Computed values

Compound, Symmetry, Theory, ΔEf [eV per atom]
black dioptase (CuSiO3), R-3, r2SCAN+U, -2.2
Ti2Fe3Al, P63/mmc, r²SCAN, -0.3